Q: What does PBE give for ZnCdO2 (No. 156)?
A: The cell volume per atom is 14.6 Å^3/atom.

Q: What does r2SCAN give for Pb3Si5 (Pmm2) (-1% uniaxial strain along [100])?
A: The lattice constant a is 4.018 angstrom, the lattice parameter b is 4.246 angstrom, the c lattice constant is 12.55 angstrom, the volumetric mass density is 5.908 g cm⁻³, the nearest-neighbor distance averaged over all atoms is 2.497 angstrom and the shortest bond length from Si to its first coordination sphere is 2.384 angstrom.